First-principles data

ScAlN₂ in Pmc2₁, #26, p-type conduction / PBEsol on HSE06 bands / carrier drift mobility (300 K): 27 cm²/Vs / weighted mobility (T = 300 K): 57 cm²/Vs / diffusion constant at room temperature: 0.70 cm²/s / momentum relaxation time at room temperature: 21 fs / acoustic phonon contribution to resistivity (to the nearest 5%): 35 / calculated maximum power factor S²σ at room temperature: 8.1 μW/(cm K²)